{"compound": "amorphous gallium-zinc oxide (2:1 Ga:Zn)", "system": "Zn atom (bonded to 4 O at 1.94 to 2.03 Å), sample 3, generated by quenching, no defect introduced", "method": "LAK on r²SCAN geometries", "remark": "such values missed their lab check; a learned potential made the glass", "quadrupole coupling C_Q of ⁶⁷Zn [MHz]": -19.0}
{"compound": "amorphous mixed oxide of indium, gallium and zinc in the atomic proportions 1:3:6", "system": "Zn atom (bonded to 4 O at 1.92 to 2.00 Å) (the lower in coupling of 2 such), sample 6, generated by quenching, no defect introduced", "method": "LAK on r²SCAN geometries", "remark": "such values missed their lab check; a learned potential made the glass", "quadrupole coupling C_Q of ⁶⁷Zn [MHz]": -16.2}